Computed values

Formula; Case; Functional; Remark; Bond length Si-H [Å]; Bond length Si-N [Å]; Bond length Si-Si (to the surface) [Å]; Height above the adsorbate-free surface's top heavy atom [Å]
Si(100)-(2×1):H with H–Si–Si–H dimers; "Si atom (in C4H13N2Si; bonded to H and 2 N, and to Si of the surface) of the adsorbed product of the step Si-H* + SiH(NMe2)3 → Si-SiH(NMe2)2* + HNMe2, coverage 0.85 per nm²"; r²SCAN+rVV10; the product may have lower forms; 1.48; 1.72; 2.36; 2.4